Calculated properties

With transition-state theory on rev-vdW-DF2//r2SCAN+rVV10, we obtain for the etch step (*O)3Si(OH) + H2O(g) → (*O)2Si(OH)2 + *OH (H2O breaking the Si-O back bond) on amorphous SiO2 with 4.1 OH per nm² (at a site where one Si atom starts bonded to O at 1.60, O at 1.63, O at 1.64, O at 1.64 Å, 1.45 nm² cell) (remark: r2SCAN+rVV10 missed its lab check on barriers; a higher saddle may lie on the way; one patch of a glass that a learned potential made; one site of one small amorphous model; the surface is metastable, as it has a lower form) a log10 r (r in s⁻¹ per free site) from the gas phase at 1 Torr, 25 °C of -14.1, a log10 r (r in s⁻¹ per free site) from the gas phase at 1 Torr, 250 °C of -7.4, a log10 r (r in s⁻¹ per free site) from the gas phase at 1 Torr, 600 °C of -3.7, a log10 k_ads→TS (s⁻¹) at 25 °C, adsorbed state as reactant of -11.8, a log10 k_ads→TS (s⁻¹) at 250 °C, adsorbed state as reactant of -1.5 and a log10 k_ads→TS (s⁻¹) at 600 °C, adsorbed state as reactant of 4.0. With HSE06 on r2SCAN+rVV10 geometries, we obtain for a vacuum-separated HfO2 (001) slab containing 6 cation planes and constructed from the non-centrosymmetric orthorhombic structure (space group Pca2_1) (polar axis c, each side gains 3 H2O for every 26 Å² cell, face names follow the film's polarization when cut) (remark: not checked against measurements; the film left that phase as it relaxed, and what it became depends on the search) a slab energy in excess of the bulk crystal and free H2O at 0 K, divided by the total area of both surfaces of -0.267 J/m2 and a ΔE vs. bulk m-phase (P21/c) and free H2O at 0 K of -0.3 meV per cation.